When [Ga(NO3)3(H2O)3] in water (octahedral, singlet, ligand bound by 3 O; ligand, in any protonation state: nitrate) is calculated with ωB97M-V/SMD//B3LYP-D4 with no outer waters, the lowest Wiberg bond order from Ga to the ligand's O is 0.41, the highest Wiberg bond order from Ga to the ligand's O is 0.43 and the Wiberg bond order from Ga to water is 0.40.